Computed values

r2SCAN+U+rVV10 predicts that VNaRb2Cl6 in Fm-3m has a V–Cl nearest-neighbor distance of 2.38 angstrom, a Na–Cl nearest-neighbor distance of 2.67 angstrom and a Rb–Cl nearest-neighbor distance of 3.58 angstrom. r2SCAN predicts that InNb3Ti4 in P4/mmm has a Ti–Nb nearest-neighbor distance of 2.81 angstrom and a Ti–In nearest-neighbor distance of 2.90 angstrom.